| crystal | space group | case | theory | remark | net magnetization [μB per atom] |
|---|---|---|---|---|---|
| TiAuCu₂ | No. 123 | (110) slab, 6.7 Å thick film | BLYP | - | 0.2 |
| Co₂ZnSn | No. 123 | (110) slab, 4.3 Å thick film | RPBE | - | 0.6 |
| Fe₄Co | No. 139 | (001) slab, 14.1 Å thick film | r2SCAN+rVV10 | - | 2.6 |
| CrAlO2Cl2 | Pmm2 | - | PBE | - | 0.5 |
| VMnCrAlO6 | R3 | - | r2SCAN | - | 0.9 |
| MnFeNi₂ | No. 119 | (100) slab, 3.6 Å thick film | PBE | - | 2.1 |
| TiVO₄ | No. 119 | - | PBE | - | 0.2 |
| Co₂Ni | No. 164 | (0001) slab, 12.0 Å thick film | r2SCAN | - | 1.5 |
| tetragonal iron telluride | No. 129 | sheet, 4-layer stack | r2SCAN | - | 1.2 |
| Ni₃Fe | - | (111) film, t ≈ 10 Å, outermost Ni atoms replaced with Co | revPBE | - | 1.5 |
| Fe₂CuNi | No. 123 | (110) slab, 5.4 Å thick film | PBE | - | 1.6 |
| MnPdGe | No. 189 | (101̄0) slab, 10.1 Å thick film | PBEsol | - | 1.2 |
| CoCuRh4O8 | F-43m | - | LDA | - | 0.3 |
| RhCo | No. 166 | (101̄0) slab, 5.3 Å thick film | PBE | - | 1.3 |
| Cr2Si2TeS5 | - | sheet | PBE | not the ground state | 0.6 |
| L10 FePt | P4/mmm | (110) surface, 7.6 Å film | PBE | - | 1.7 |